Simulation summary

At the rVV10 level, VPtTe4 in P2/m shows a net spin moment of 0.26 μ_B/atom.
At the PBE+U level, LiFeSnO4 in I-4m2 shows a net spin moment of 0.00 μ_B/atom.
At the PBEsol level, MnHg2S3 in I-4m2 (+1% biaxial strain in the (100) plane) shows a net spin moment of 0.00 μ_B/atom.
At the LDA level, TiTaCo6 in P4/mmm (+3% biaxial strain in the (100) plane) shows a net spin moment of 0.14 μ_B/atom.
At the PBEsol level, Ba2CrReO6 in Fm-3m (on the lattice of Sr2CrReO6) (remark: doubtful) shows a net spin moment of 0.10 μ_B/atom.
According to revPBE, MnAs2O6 in P-31m has a net spin moment of 0.56 μ_B/atom.
At the PBE level, Zr2Fe3Ge in P6_3/mmc (+3% uniaxial strain along [0001]) shows a net spin moment of 0.70 μ_B/atom.
At the PBE+U level, Ni3Sb2O7 in Cmc21 shows a net spin moment of 0.00 μ_B/atom.